- wurtzite HgTe (P63mc), on the lattice of CdTe: PET-MAD-S 1.6 (machine-learned potential) lowest q = 0 optical phonon frequency ν_opt (minus sign if imaginary) 21.53 cm⁻¹